Relaxed structures from a DFT study of an ordered monolayer of the phosphonic acid C11H25O3P (R-PO(OH)2 → RPO3H* + H*, R = undecyl, H* on a surface anion) on bare wurtzite ZnO(10-10)

They can include metastable forms, forms that only their symmetry keeps from distorting, and reference structures, such as a clean host or a free molecule. Many lattices were held, and may come from another functional. Learned potentials proposed many of the starting structures, and made any amorphous part.

A slab (22 C, 50 H, 46 O, 2 P and 40 Zn atoms), relaxed in rev-vdW-DF2 with the first 40 atoms held:
160
Lattice="3.2257 10.3924 0 -6.4513 5.1962 0 0 0 48" pbc="T T F"
O -1.615 1.972 1
O -4.84 7.168 1
O -1.615 7.168 1
O 1.611 7.168 1
O -1.615 12.364 1
Zn -4.844 5.359 1.344
Zn -1.618 5.359 1.344
Zn 1.607 5.359 1.344
Zn -1.618 10.555 1.344
Zn 1.607 10.555 1.344
Zn -0.001 2.578 1.815
Zn -3.227 7.774 1.815
Zn -0.001 7.774 1.815
Zn -3.227 12.97 1.815
Zn -0.001 12.97 1.815
O -3.231 4.541 1.964
O -0.005 4.541 1.964
O -3.231 9.737 1.964
O -0.005 9.737 1.964
O -3.231 14.933 1.964
O 0.003 1.941 3.765
O -3.223 7.137 3.765
O 0.003 7.137 3.765
O -3.223 12.333 3.765
O 0.003 12.333 3.765
Zn -3.227 5.179 3.878
Zn -0.001 5.179 3.878
Zn -3.227 10.376 3.878
Zn -0.001 10.376 3.878
Zn -3.227 15.572 3.878
Zn -1.61 2.556 4.675
Zn -4.836 7.752 4.675
Zn -1.61 7.752 4.675
Zn 1.616 7.752 4.675
Zn -1.61 12.948 4.675
O -4.839 4.53 4.758
O -1.613 4.53 4.758
O -4.839 9.726 4.758
O -1.613 9.726 4.758
O 1.612 9.726 4.758
O -1.638 1.938 6.583
Zn -1.603 5.167 6.645
O -1.613 7.147 6.581
O 1.643 7.128 6.591
O -4.845 7.153 6.617
Zn 1.603 10.35 6.644
O -1.638 12.343 6.593
Zn -4.849 5.158 6.653
Zn -4.815 10.341 6.671
Zn -1.644 10.365 6.65
Zn 0.02 7.733 7.535
Zn -0.044 2.541 7.559
O -3.214 4.548 7.581
O -0.002 4.525 7.601
Zn -3.204 7.766 7.559
O -0.02 9.721 7.582
Zn -3.223 12.926 7.639
Zn -0.024 12.954 7.563
O -3.246 14.922 7.596
O -3.212 9.751 7.69
O 0.026 7.115 9.4
Zn -0.056 10.395 9.415
O -0.057 12.349 9.435
O -0.09 1.942 9.488
Zn -3.303 5.109 9.48
Zn 0.082 5.141 9.492
O -3.187 7.104 9.465
Zn -3.177 15.537 9.488
Zn -3.27 10.374 9.641
O -3.211 12.348 9.559
Zn -4.852 7.821 10.135
O -1.612 4.463 10.442
O -4.857 4.6 10.431
Zn -1.572 7.654 10.44
O 1.574 9.705 10.38
Zn -1.701 2.457 10.541
Zn 1.596 7.68 10.496
O -1.583 9.644 10.492
O -4.855 9.667 10.485
Zn -1.613 13.074 10.563
H -1.583 4.996 11.285
H 1.528 10.18 11.259
H -1.334 9.889 11.468
O -1.276 6.606 12.072
O 1.238 11.758 12.127
O 1.223 7.244 12.32
O -1.212 12.529 12.364
O -0.578 10.116 12.836
P -0.122 11.591 12.91
H 0.199 4.502 12.985
P -0.06 6.807 13.03
H -0.468 8.81 13.746
C 0.197 5.218 13.83
H -4.614 8.209 13.991
H -4.108 10.643 14.034
O -0.435 7.861 14.14
H -0.691 4.993 14.447
H 1.719 9.633 14.391
H -0.859 1.64 14.553
H -3.099 2.802 14.617
C 1.498 5.049 14.624
C 0.203 12.092 14.617
C -4.711 8.767 14.945
H -3.065 6.505 15.09
C 1.553 11.648 15.194
H -0.635 11.715 15.228
H -2.585 8.937 15.326
H 0.847 3.155 15.45
C 1.71 10.138 15.374
H -3.237 12.917 15.504
H -5.809 4.917 15.569
H 1.45 5.641 15.555
C -3.479 8.502 15.809
H 0.831 9.739 15.916
C -3.242 7.011 16.061
C 2.981 9.777 16.142
H -1.553 1.744 16.179
H -1.751 4.688 16.341
H -4.164 6.56 16.477
C -3.337 13.482 16.451
H -1.149 7.16 16.561
H -3.596 9.023 16.779
H -2.001 11.091 16.794
H 2.18 7.927 16.926
H -1.22 13.534 16.879
C -2.069 6.731 17.001
H 2.999 10.345 17.093
C -1.847 5.246 17.295
C -2.149 13.177 17.365
H -0.214 2.97 17.489
H 0.276 5.428 17.662
C -1.993 11.698 17.72
H -2.742 4.828 17.796
H -0.524 9.34 17.888
H 0.156 11.775 17.918
H -2.234 7.264 17.958
C -0.611 4.988 18.16
H -2.872 11.362 18.304
H -2.245 13.767 18.298
C -0.341 3.511 18.447
C -0.711 11.407 18.501
H -5.112 6.454 18.612
H -4.679 8.94 18.834
C -0.496 9.929 18.826
H -1.227 3.061 18.936
H 1.034 7.573 18.948
H 1.657 10.034 18.922
H -0.72 5.533 19.117
C 0.894 3.274 19.317
H -1.338 9.557 19.443
H -0.712 11.994 19.44
C 0.826 9.66 19.548
C -5.276 6.988 19.563
C 1.05 8.182 19.866
H 0.327 1.306 20.072
H -4.38 6.84 20.186
H 0.763 3.796 20.283
H 2.02 8.015 20.362
H 0.261 7.794 20.532
H 0.858 10.252 20.481
